{"compound": "α-quartz silica", "system": "Si-site Cu (Cu_Si), charge -1, spin 1, about C2 symmetry, nucleus: Cu with 4 O at 1.81 to 1.82 Å, part of the defect and with the most spin", "method": "PBEsol on HSE06 geometries", "remark": "not checked against measurements", "quadrupole coupling eQVzz/h of ⁶³Cu [MHz]": -60.1}